DFT results

Compound & Space group & Theory & Result \\
\hline
K4PoO4 & P-1 & DFT-r2SCAN & nearest neighbours (Po–O) 2.01 Å; nearest neighbours (K–O) 2.60 Å \\
La2OI3 & C2/m & r²SCAN+rVV10 & nearest neighbours (La–O) 2.41 Å; nearest neighbours (La–I) 3.24 Å \\
LuAg3Cl6 & R-3 & r²SCAN+rVV10 & nearest neighbours (Lu–Cl) 2.58 Å; nearest neighbours (Ag–Cl) 2.62 Å \\
Zr3Cr2Mn7 & R-3m & DFT-r2SCAN & nearest neighbours (Mn–Mn) 2.51 Å; nearest neighbours (Cr–Mn) 2.52 Å; nearest neighbours (Zr–Mn) 2.97 Å; nearest neighbours (Zr–Cr) 3.05 Å \\
Ca3Sb4 & Fdd2 & r²SCAN+rVV10 & nearest neighbours (Sb–Sb) 2.92 Å; nearest neighbours (Ca–Sb) 3.18 Å \\
KSeBr3 & P21/m & r²SCAN+rVV10 & nearest neighbours (Se–Br) 2.60 Å; nearest neighbours (K–Br) 3.28 Å \\
Cu3FeCmTi3O12 & R-3 & r²SCAN+U & nearest neighbours (Ti–O) 1.94 Å; nearest neighbours (Cu–O) 1.96 Å; nearest neighbours (Fe–O) 2.02 Å; nearest neighbours (Cm–O) 2.59 Å \\
C12H18CdN10O10P2 & P-1 & r²SCAN+rVV10 & nearest neighbours (O–H) 0.97 Å; nearest neighbours (N–H) 1.04 Å; nearest neighbours (C–H) 1.08 Å; nearest neighbours (N–N) 1.32 Å; nearest neighbours (C–N) 1.34 Å; nearest neighbours (C–C) 1.37 Å \\
RbYNiS3 & P21/m & r²SCAN+rVV10 & nearest neighbours (Ni–S) 2.24 Å; nearest neighbours (Y–S) 2.69 Å; nearest neighbours (Rb–S) 3.30 Å \\
C10H10CdCl4N2 & C2/c & r²SCAN+rVV10 & nearest neighbours (N–H) 1.03 Å; nearest neighbours (H–C) 1.08 Å; nearest neighbours (C–C) 1.38 Å; nearest neighbours (H–Cl) 2.40 Å; nearest neighbours (Cd–Cl) 2.58 Å \\
NaGeSbO5 & Pna21 & DFT-r2SCAN & nearest neighbours (Ge–O) 1.74 Å; nearest neighbours (Sb–O) 1.95 Å; nearest neighbours (Na–O) 2.40 Å \\
Tl2AgSbBr6 & P21/c & r²SCAN+rVV10 & nearest neighbours (Ag–Br) 2.80 Å; nearest neighbours (Sb–Br) 2.80 Å; nearest neighbours (Tl–Br) 3.30 Å \\
LaRhPd2Al4 & R-3m & DFT-r2SCAN & nearest neighbours (Rh–Al) 2.53 Å; nearest neighbours (Pd–Al) 2.57 Å; nearest neighbours (La–Al) 3.22 Å \\
Rb3PbCr2Br9 & Cm & r²SCAN+U+rVV10 & nearest neighbours (Cr–Br) 2.51 Å; nearest neighbours (Pb–Br) 2.87 Å; nearest neighbours (Rb–Br) 3.36 Å \\
CaSnS3 & R-3 & DFT-r2SCAN & nearest neighbours (Sn–S) 2.55 Å; nearest neighbours (Ca–S) 2.77 Å \\
LiAgZrF6 & P-31c & DFT-r2SCAN & nearest neighbours (Zr–F) 2.02 Å; nearest neighbours (Li–F) 2.03 Å; nearest neighbours (Ag–F) 2.47 Å \\
Ce2Mn3Cu9As7 & P-6 & DFT-r2SCAN & nearest neighbours (Cu–As) 2.42 Å; nearest neighbours (Mn–As) 2.59 Å; nearest neighbours (Ce–As) 3.05 Å \\
Ca8IrPd2 & C2/m & DFT-r2SCAN & nearest neighbours (Ca–Pd) 2.91 Å; nearest neighbours (Ca–Ir) 2.97 Å \\
Na3H2F & C2/c & DFT-r2SCAN & nearest neighbours (Na–F) 2.32 Å; nearest neighbours (Na–H) 2.35 Å \\
ScAlGe & Cmcm & DFT-r2SCAN & nearest neighbours (Al–Ge) 2.66 Å; nearest neighbours (Sc–Ge) 2.77 Å \\
Tl2AgAlF6 & Fm-3m & DFT-r2SCAN & nearest neighbours (Al–F) 1.81 Å; nearest neighbours (Ag–F) 2.43 Å; nearest neighbours (Tl–F) 3.02 Å \\
Y3Co4Al4 & I-43m & DFT-r2SCAN & nearest neighbours (Co–Al) 2.30 Å; nearest neighbours (Y–Al) 3.00 Å \\
Ru2AlGe & P4/mmm & DFT-r2SCAN & nearest neighbours (Ru–Ge) 2.57 Å; nearest neighbours (Ru–Al) 2.61 Å \\
RbKAl2Br8 & R-3 & r²SCAN+rVV10 & nearest neighbours (Al–Br) 2.30 Å; nearest neighbours (K–Br) 3.29 Å; nearest neighbours (Rb–Br) 3.66 Å \\
Li2BiSbTe4 & P2/m & r²SCAN+rVV10 & nearest neighbours (Li–Te) 2.99 Å; nearest neighbours (Sb–Te) 3.08 Å; nearest neighbours (Bi–Te) 3.12 Å \\
Ti6PtGa & Pm-3 & DFT-r2SCAN & nearest neighbours (Ti–Ti) 2.47 Å; nearest neighbours (Ti–Pt) 2.81 Å; nearest neighbours (Ti–Ga) 2.83 Å \\
GdInCl6 & C2 & r²SCAN+rVV10 & nearest neighbours (In–Cl) 2.52 Å; nearest neighbours (Gd–Cl) 2.68 Å \\
Sb2P5O16 & Pc & DFT-r2SCAN & nearest neighbours (P–O) 1.46 Å; nearest neighbours (Sb–O) 2.06 Å \\
BaCrPuN4 & P-1 & DFT-r2SCAN & nearest neighbours (Cr–N) 1.69 Å; nearest neighbours (Pu–N) 2.32 Å; nearest neighbours (Ba–N) 2.78 Å \\
Ca2Mg3Rh & R-3m & DFT-r2SCAN & nearest neighbours (Mg–Rh) 2.87 Å; nearest neighbours (Ca–Mg) 3.31 Å \\
La2Ni15Rh2 & R-3m & DFT-r2SCAN & nearest neighbours (Ni–Ni) 2.39 Å; nearest neighbours (Rh–Rh) 2.52 Å; nearest neighbours (La–Rh) 2.92 Å \\
Co2Ir & Immm & DFT-r2SCAN & nearest neighbours (Co–Co) 2.57 Å; nearest neighbours (Co–Ir) 2.58 Å \\